According to transition-state theory on optB88-vdW//r2SCAN+rVV10, the reaction Co(C5H5)* + H2 → CoH(C5H5)* + H* (with that H on an atom that held the fragment) on Cu2O(100) with 5.6 bridging OH per nm² (a model of copper's native oxide), carrying the product of O-H* + CoCp2 → O-Co(C5H5)* + CpH (1.43 nm² cell, gas at 10 Pa) (remark: not checked against measurements; a spin crossing wasn't calculated; the precursor's own reaction is doubtful) has a log10 of the backward rate constant (s⁻¹) at 250 °C of 1.8.
At the transition-state theory on rev-vdW-DF2//r2SCAN+rVV10 level, the reaction Hf(NMe2)4 → Hf(NMe2)3* + NMe2* (Hf(NMe2)4 = tetrakis(dimethylamido)hafnium) at a full inhibitor layer of aniline (bound by aniline → C6H6N* + H*; 1.7 per nm²), less one molecule per cell, on bare amorphous HfO2 substrate (1.19 nm² cell, gas at 10 Pa) (remark: not checked against measurements; from a constrained structure, not a true saddle; one patch of a glass that a learned potential made; other bonds change too; the constraint may raise the top; the reference layer relaxed to a lower form; with estimated vibrations) shows a log10 of the backward rate constant (s⁻¹) at 250 °C of -5.2.
At the transition-state theory on ωB97M-V//r2SCAN+rVV10 level, the reaction C10H23OSi* + H2 → C10H24OSi + H* at a full inhibitor layer of (dimethylamino)dimethyl(octyl)silane (bound by SiMe2(nOct)(NMe2) + H* → SiC10H23* + C2H7N; 2.7 per nm²) on amorphous Al2O3 with 7.2 OH per nm² (1.11 nm² cell, gas at 10 Pa) (remark: r2SCAN+rVV10 missed its lab check on layers' densities and losses; crowded by its periodic images; one patch of a glass that a learned potential made; the slab has a lower form) shows a log10 of the backward rate constant (s⁻¹) at 250 °C of 11.2 and a log10 of the reaction probability at 250 °C of -21.5.
According to transition-state theory on HSE06-D3(BJ)//r2SCAN+rVV10, the reaction Si-H* + MoOCl4 → Si-Cl* + MoHOCl3 on Si(100)-(2×1):H with one H per dimer atom (1.18 nm² cell, gas at 10 Pa) (remark: r2SCAN+rVV10 missed its lab check on sticking probabilities) has a log10 of the backward rate constant (s⁻¹) at 250 °C of 4.7 and a log10 of the reaction probability at 250 °C of -4.0.